orthorhombic Ni$_5$HfO$_4$(BO$_3$)$_2$ (space group Pnma, No. 62) by r2SCAN+U => density 6.18 g/cm^3, signed distance to the hull of all other phases (positive above) -2 meV per atom
rhombohedral Cs$_2$Pb$_2$S$_3$ (space group R32, No. 155) by r²SCAN => density 4.35 g/cm^3, cohesive energy 3.16 eV atom⁻¹
triclinic RbIn$_2$SbO$_6$ (space group P1, No. 1) by r²SCAN => density 4.87 g/cm^3, cohesive energy 4.28 eV atom⁻¹
monoclinic potassium triborate (KB$_3$O$_5$) (space group C2/c, No. 15) by r2SCAN+rVV10 => density 2.49 g/cm^3, signed distance to the hull of all other phases (positive above) 33 meV per atom, cohesive energy 6.38 eV atom⁻¹
tetragonal KOs$_2$O$_6$ (space group P4/mmm, No. 123) by PBE => density 7.57 g/cm^3, signed distance to the hull of all other phases (positive above) 106 meV per atom, cohesive energy 5.17 eV atom⁻¹
MgSn2As2 (space group R-3m) by r²SCAN => density 5.67 g/cm^3, cohesive energy 3.05 eV atom⁻¹, DOS at E$_F$ 0.23 per eV per atom
orthorhombic lutetium oxide iodide (LuOI) (space group Amm2, No. 38) by r2SCAN+rVV10 => density 7.39 g/cm^3, cohesive energy 5.87 eV atom⁻¹
monoclinic Li$_3$Mn$_2$ReO$_6$ (space group C2/m, No. 12) by r2SCAN+U => density 5.81 g/cm^3, DOS at E$_F$ 0.208 per eV per atom
monoclinic TlLuTeSe (space group P2$_1$/m, No. 11) by r2SCAN+rVV10 => density 8.05 g/cm^3, signed distance to the hull of all other phases (positive above) -4 meV per atom, cohesive energy 4.37 eV atom⁻¹
tetragonal MnNbWO$_6$ (space group P4$_2$nm, No. 102) by PBE => density 6.90 g/cm^3, cohesive energy 6.35 eV atom⁻¹
rhombohedral CoThI$_6$ (space group R$\bar{3}$, No. 148) by r2SCAN+U+rVV10 => density 5.67 g/cm^3, signed distance to the hull of all other phases (positive above) 79 meV per atom
D019 Fe$_3$Sn by PBE => density 8.53 g/cm^3, signed distance to the hull of all other phases (positive above) 48 meV per atom, cohesive energy 4.43 eV atom⁻¹, DOS at E$_F$ 0.63 per eV per atom